Sc5Si3 (space group I4/mcm), (101) surface, 11.9 Å film by DFT (PBEsol) => E_surf 1.45 J m-2
Y2TiNbGe2 (space group P-4m2), neutral Y vacancy, 24-atom cell, from the pure elements by TM (remark: doubtful: it includes the strain energy of another functional's geometry) => defect formation enthalpy ΔH_f 3.91 eV
SnAlZr10Sb4 (space group I422, no. 97) by DFT-LDA (remark: doubtful: it includes the strain energy of another functional's geometry) => ΔE_f -0.73 eV atom⁻¹
Al3CoMn2 (space group P4/mmm, no. 123), cadmium incorporated on the aluminum sublattice (12-fold site), 1 in every 12 substituted by DFT (PBEsol) => cell parameter a 2.775 Å, cell length c 9.763 Å, average nearest-neighbor distance at the 12-coordinate dopant site 2.717 Å, lattice volume change on a per-atom basis 2.378 %
BaSrSn2N4 (space group I-4) by B1WC => calculated energy band gap 2.36 eV
(110) In4Rh5Zr surface (space group P4/mmm, no. 123), film thickness 9.2 Å by SOGGA => DOS within ~0.2 eV of E_F 0.462 states/eV per atom
Y4P3Se (space group I4/mmm, no. 139), neutral phosphorus self-interstitial, 32-atom cell, μ_i = μ_i(pure element) by PET-OMAD-S (machine-learned potential) => defect formation enthalpy ΔH_f 3.07 eV
CdPb2SeTe2 (space group P3m1, no. 156), neutral vacancy on the tellurium sublattice (next to 3 Cd and 3 Pb), 24-atom cell, μ_i = μ_i(pure element) by rSCAN (remark: doubtful: it includes the strain energy of another functional's geometry) => defect formation enthalpy ΔH_f 2.12 eV
PtFe2B2 (space group P4/mbm, no. 127) by DFT (PBEsol) => polycrystalline transverse sound velocity 2.915 km s⁻¹, Debye temperature derived from elastic moduli 459.2 K
In5MnLa (space group P4/mmm, no. 123), mercury incorporated on the indium sublattice (12-fold site), 1 in every 20 substituted by BEEF-vdW (remark: doubtful: it includes the strain energy of another functional's geometry) => substitution energy E_sub 0.21 eV
CaV2O6 (space group C2/m), Ir substituting for V, 1 in 6 by HSE06 hybrid DFT => calculated ε(lowest unoccupied) − ε(highest occupied) 2.091 eV
Hf6ScN8 (space group Fm-3m, no. 225), neutral vacancy on the nitrogen sublattice (5-fold site), 60-atom cell, μ_i = μ_i(pure element) by OFR2 (remark: doubtful: it includes the strain energy of another functional's geometry) => defect formation enthalpy ΔH_f 3.70 eV
AlPt3Ca2Ge4 (space group P-4m2, no. 115), neutral calcium self-interstitial, 30-atom host supercell by BEEF-vdW => DOS within ~0.4 eV of E_F 0.362 states/eV per atom
(100) SnZn2GeAs4 surface (space group I-4, no. 82), film thickness 11.5 Å by DFT (PBEsol) => electron affinity χ 4.55 eV
Rh2Sb (space group Pnma), neutral Sb vacancy, 24-atom cell, Rh-rich by r2SCAN meta-GGA => defect formation enthalpy ΔH_f 2.40 eV
PdMoHf2 (space group P4/mmm, no. 123) by DFT (PBEsol) => bulk modulus B_0 169 GPa
Al2Au8Y (space group C2/m, no. 12), zirconium incorporated on the yttrium sublattice, 1 in every 4 substituted by r2SCAN meta-GGA => cell parameter a 13.93 Å, cell length b 4.277 Å, cell length c 7.500 Å, average nearest-neighbor distance at the 14-coordinate dopant site 3.124 Å, lattice volume change on a per-atom basis -0.949 %
Sn2ZrHfS8 (space group I-4m2, no. 119), neutral vacancy on the tin sublattice (site 1 of 2), 24-atom host supercell by HSE06 hybrid DFT => calculated largest energy gap near the Fermi level 1.071 eV, calculated ε(lowest unoccupied) − ε(highest occupied) 1.071 eV
magnesium fluorotitanate (space group R-3, no. 148) by DFT-LDA (remark: doubtful: the cell may not be fully relaxed) => calculated largest energy gap near the Fermi level 4.656 eV, calculated ε(lowest unoccupied) − ε(highest occupied) 4.656 eV
(110) FeFr3F6 surface (space group Fm-3m, no. 225), film thickness 13.5 Å by DFT (PBEsol) => E_surf 0.16 J m-2
CdAt2 (space group R-3m, no. 166), ultrathin sheet, 4-layer by HSE06+D3 => electron effective mass m* 0.16 m_e
Ir3Ba2O9 (space group I23, no. 197), iron incorporated on the iridium sublattice, 1 in every 6 substituted by HSE06 hybrid DFT (remark: doubtful: the cell isn't fully relaxed) => DOS within ~0.4 eV of E_F 0.037 states/eV per atom, spin polarization around the Fermi energy -65.43 %, total spin magnetic moment of the cell 1 μ_B, highest spin moment of any atom 3.936 μ_B
YAu2 (space group I4/mmm), Zn substituting for Au, 1 in 18 by PET-OMat-S (machine-learned potential) => substitution energy E_sub 0.74 eV
BiNiLa (space group F-43m, no. 216), neutral vacancy on the bismuth sublattice, 24-atom host supercell by r2SCAN meta-GGA => highest spin moment of any atom 0.037 μ_B
(100) Ir4Ru surface (space group I4/m, no. 87), film thickness 15.1 Å by LDA (VWN) (remark: doubtful: it includes the strain energy of another functional's geometry) => E_surf 3.92 J m-2
Ga4BP5 (space group I-4m2), Ge substituting for P (site 2 of 3), 1 in 25 by HSE06 hybrid DFT => calculated largest energy gap near the Fermi level 1.081 eV, calculated ε(lowest unoccupied) − ε(highest occupied) 0.000 eV
Hg2MgS3 (space group Cm, no. 8) by DFT (PBEsol) => bulk modulus B_0 59 GPa
ScAgSe2 (space group P212121), (100) surface, 4.0 Å film by DFT (PBEsol) => electron affinity χ 4.06 eV
Cu3TeS3F (space group R3m, no. 160), aluminum incorporated on the tellurium sublattice, 1 in every 4 substituted by PET-OMat-S+D3(BJ) (machine-learned potential) => substitution energy E_sub -3.18 eV
(0001) scandium sesquitelluride surface (space group R-3c, no. 167), film thickness 6.6 Å by HISS+SOC => calculated energy band gap 1.71 eV
Hf2S3Te (space group Pm), sheet, 2 layers by r²SCAN+D3(BJ) (remark: doubtful) => valence band maximum below the vacuum level 5.15 eV
(100) GaCu2BaS4 surface (space group I-42m, no. 121), film thickness 9.5 Å by DFT (PBEsol) (remark: doubtful: the cell's symmetry or starting geometry may have kept it from a lower structure) => electron work function 5.28 eV